{"compound": "AgGaSn", "space_group": "Imm2", "method": "r2SCAN", "electrons per atom (filled shells, Ag 4d)": 9.8, "band centre from the Fermi level (filled shells, Ag 4d) [eV]": -5.36, "electrons per atom (filled shells, Ga 4s)": 1.3, "band centre from the Fermi level (filled shells, Ga 4s) [eV]": -6.30, "electrons per atom (filled shells, Ga 4p)": 2.2, "band centre from the Fermi level (filled shells, Ga 4p) [eV]": -3.64}
{"compound": "monoclinic Y2Cr4Zn3C3", "space_group": "C2/c", "method": "r2SCAN", "electrons per atom (filled shells, Y 4d)": 2.3, "electrons per atom (filled shells, Cr 3d)": 5.1, "band centre from the Fermi level (filled shells, Cr 3d) [eV]": -2.18, "electrons per atom (filled shells, Zn 3d)": 9.9, "band centre from the Fermi level (filled shells, Zn 3d) [eV]": -7.10, "electrons per atom (filled shells, C 2p)": 3.3}
{"compound": "tetragonal La2Ag2O2TeSe", "space_group": "P4mm", "method": "r2SCAN", "electrons per atom (filled shells, O 2p)": 4.7, "band centre from the valence band top (filled shells, O 2p) [eV]": -3.42, "electrons per atom (filled shells, Te 5s)": 1.8, "band centre from the valence band top (filled shells, Te 5s) [eV]": -10.96, "electrons per atom (filled shells, Te 5p)": 4.7, "band centre from the valence band top (filled shells, Te 5p) [eV]": -2.27}
{"compound": "tetragonal Rb2GeCl5F", "space_group": "I4mm", "method": "r²SCAN+rVV10", "electrons per atom (filled shells, Cl 3p)": 5.5, "band centre from the valence band top (filled shells, Cl 3p) [eV]": -1.45, "electrons per atom (filled shells, F 2p)": 5.6, "band centre from the valence band top (filled shells, F 2p) [eV]": -3.22}
{"compound": "Ni-struvite (NH4NiPO4·6H2O)", "method": "r²SCAN+U+rVV10", "electrons per atom (filled shells, N 2p)": 4.2, "band centre from the valence band top (filled shells, N 2p) [eV]": -7.14, "electrons per atom (filled shells, H 1s)": 0.4, "band centre from the valence band top (filled shells, H 1s) [eV]": -7.09, "electrons per atom (filled shells, Ni 3d)": 8.2, "band centre from the valence band top (filled shells, Ni 3d) [eV]": -1.93}
{"compound": "La2NiPt4As3", "space_group": "P-4m2", "method": "r2SCAN", "electrons per atom (filled shells, La 5d)": 2.2, "band centre from the Fermi level (filled shells, La 5d) [eV]": -2.95, "electrons per atom (filled shells, La 4f)": 0.2, "band centre from the Fermi level (filled shells, La 4f) [eV]": -2.12, "electrons per atom (filled shells, Ni 3d)": 8.8, "band centre from the Fermi level (filled shells, Ni 3d) [eV]": -1.49}
{"compound": "tetragonal ZrTa4Nb5", "space_group": "P4/mmm", "method": "r2SCAN", "electrons per atom (filled shells, Zr 4d)": 3.1, "band centre from the Fermi level (filled shells, Zr 4d) [eV]": -1.40, "electrons per atom (filled shells, Ta 5d)": 3.9, "band centre from the Fermi level (filled shells, Ta 5d) [eV]": -1.65, "electrons per atom (filled shells, Nb 4d)": 4.3, "band centre from the Fermi level (filled shells, Nb 4d) [eV]": -1.66}
{"compound": "tetragonal Hf2Pd2Ge", "space_group": "P4/mbm", "method": "r2SCAN", "electrons per atom (filled shells, Hf 5d)": 2.9, "band centre from the Fermi level (filled shells, Hf 5d) [eV]": -2.93, "electrons per atom (filled shells, Pd 4d)": 9.1, "band centre from the Fermi level (filled shells, Pd 4d) [eV]": -4.33, "electrons per atom (filled shells, Ge 4s)": 1.5, "band centre from the Fermi level (filled shells, Ge 4s) [eV]": -8.85}
{"compound": "hexagonal Y3RhPtIn3Ge", "space_group": "P-6", "method": "r2SCAN", "electrons per atom (filled shells, Ge 4p)": 3.1, "band centre from the Fermi level (filled shells, Ge 4p) [eV]": -2.39}
{"compound": "cubic CaCu3Ge4O12", "space_group": "Im-3", "method": "r2SCAN", "electrons per atom (filled shells, Cu 3d)": 9.2, "band centre from the valence band top (filled shells, Cu 3d) [eV]": -1.93, "electrons per atom (filled shells, Ge 4s)": 0.6, "band centre from the valence band top (filled shells, Ge 4s) [eV]": -8.75, "electrons per atom (filled shells, Ge 4p)": 1.0, "band centre from the valence band top (filled shells, Ge 4p) [eV]": -5.84}
{"compound": "rhombohedral Rb4NaTl3I8", "space_group": "R-3m", "method": "r²SCAN+rVV10", "electrons per atom (filled shells, Rb 4p)": 6.0, "band centre from the valence band top (filled shells, Rb 4p) [eV]": -9.97, "electrons per atom (filled shells, Tl 6s)": 2.0, "band centre from the valence band top (filled shells, Tl 6s) [eV]": -3.61, "electrons per atom (filled shells, Tl 6p)": 0.9, "electrons per atom (filled shells, I 5p)": 5.5}
{"compound": "triclinic LiTiO2", "space_group": "P-1", "method": "r²SCAN+U", "electrons per atom (filled shells, Ti 3d)": 2.2, "band centre from the valence band top (filled shells, Ti 3d) [eV]": -3.79, "electrons per atom (filled shells, O 2p)": 5.1, "band centre from the valence band top (filled shells, O 2p) [eV]": -5.24}
{"compound": "TaS2", "space_group": "R-3m", "method": "r²SCAN+rVV10", "electrons per atom (filled shells, Ta 5d)": 3.8, "electrons per atom (filled shells, S 3p)": 4.4, "band centre from the Fermi level (filled shells, S 3p) [eV]": -4.12}
{"compound": "cubic MnInCr4S8", "space_group": "F-43m", "method": "r2SCAN", "electrons per atom (filled shells, Mn 3d)": 5.3, "band centre from the Fermi level (filled shells, Mn 3d) [eV]": -3.74, "electrons per atom (filled shells, In 5s)": 1.0, "band centre from the Fermi level (filled shells, In 5s) [eV]": -8.05, "electrons per atom (filled shells, In 5p)": 1.5, "electrons per atom (filled shells, Cr 3d)": 4.7}
{"compound": "Ru2HfIn", "space_group": "P4/mmm", "method": "r2SCAN", "electrons per atom (filled shells, In 5p)": 2.1, "band centre from the Fermi level (filled shells, In 5p) [eV]": -3.26}
{"compound": "rhombohedral Ga2AlSn", "space_group": "R-3m", "method": "r2SCAN", "electrons per atom (filled shells, Ga 4s)": 1.2, "band centre from the Fermi level (filled shells, Ga 4s) [eV]": -5.59, "electrons per atom (filled shells, Ga 4p)": 1.9, "band centre from the Fermi level (filled shells, Ga 4p) [eV]": -3.80, "electrons per atom (filled shells, Al 3p)": 1.9, "band centre from the Fermi level (filled shells, Al 3p) [eV]": -4.80}